## rutile-type TiO2 with 1 substitutional Nd on the Ti sublattice and 1 interstitial H per 16-formula-unit cell, lowest in energy of the configurations sampled, zero-stress P1 structure, undistorted rutile axes a ≤ b, monodomain at 0 K with strain held fixed
r2SCAN+rVV10 with PBEsol's Born charges and ε∞ results
remark: this method missed its lab check; the rutile cell is partly reconstructed; the rutile cell can't hold a distortion that may lower it; the cell is polar, so this may be a frozen ferroelectric's response; undoped rutile TiO2 comes out much too soft
lowest principal static dielectric constant: 101
intermediate principal static dielectric constant: 153
largest principal zero-frequency dielectric constant: 200

## rutile TiO2 with 1 Er for Ti and 1 F for O in 8 formula units, lowest arrangement found, stress-free, space group Cm, the ideal rutile cell's axes a ≤ b, single domain at 0 K and fixed strain
PBEsol results
remark: the same calculation in r2SCAN+rVV10 missed its lab check; functionals disagree on how polar it is; undoped rutile TiO2 comes out much too soft
lowest principal static dielectric constant: 29.0
intermediate principal static dielectric constant: 65.7

## perovskite BaTiO3 with 1 Bi for Ba and 1 Na for Ba in 8 formula units, lowest arrangement found, stress-free, space group P4mm, pseudocubic axes a ≤ b ≤ c, single domain at 0 K and fixed strain
LDA results
remark: the same calculation in r2SCAN+rVV10 missed its lab check; a very soft mode makes the permittivity uncertain along one axis; functionals give different space groups; the cell is polar, so this may be a frozen ferroelectric's response
lowest principal static dielectric constant: 26.2
intermediate principal static dielectric constant: 469
largest principal zero-frequency dielectric constant: 469

## perovskite SrZrO3 with 2 In for Zr and 1 O vacancy in 8 formula units, lowest arrangement found, stress-free, space group Pm, pseudocubic axes a ≤ b ≤ c, single domain at 0 K and fixed strain
PBEsol results
remark: the same calculation in r2SCAN+rVV10 missed its lab check
lowest principal static dielectric constant: 25.5
intermediate principal static dielectric constant: 28.9
largest principal zero-frequency dielectric constant: 33.7

## anatase-type TiO2 with Ti-site co-doping by 2 In and 1 Mo per 16 formula units, most stable ordering identified (P-4m2), optimized at zero stress, undistorted anatase axes labeled so that a ≤ b, single-domain state at 0 K and fixed strain
LDA results
remark: the same calculation in r2SCAN+rVV10 missed its lab check; a very soft mode makes the permittivity uncertain along one axis; functionals disagree over twofold along one direction; functionals disagree on whether it's polar
lowest principal static dielectric constant: 22.6
intermediate principal static dielectric constant: 373
largest principal zero-frequency dielectric constant: 373

## perovskite BaTiO3 with 2 Ba replaced by Ca and 2 Ti by Hf in a supercell of 8 formula units, one SQS cell, no residual stress, Cm, pseudocubic axes a ≤ b ≤ c, single domain, 0 K, strain held fixed
PBEsol results
remark: the same calculation in r2SCAN+rVV10 missed its lab check; functionals disagree over twofold along one direction; the cell is polar, so this may be a frozen ferroelectric's response; its symmetry isn't settled
lowest principal static dielectric constant: 23.7
intermediate principal static dielectric constant: 65.0
largest principal zero-frequency dielectric constant: 69.0

## rutile-type TiO2 with 1 substitutional La on the Ti sublattice and 1 interstitial Li per 16-formula-unit cell, lowest in energy of the configurations sampled, zero-stress P1 structure, undistorted rutile axes a ≤ b, monodomain at 0 K with strain held fixed
PBEsol results
remark: the same calculation in r2SCAN+rVV10 missed its lab check; the rutile cell is partly reconstructed; the rutile cell can't hold a distortion that may lower it; a very soft mode makes the permittivity uncertain along one axis; the cell is polar, so this may be a frozen ferroelectric's response; undoped rutile TiO2 comes out much too soft
lowest principal static dielectric constant: 97.7
intermediate principal static dielectric constant: 151
largest principal zero-frequency dielectric constant: 550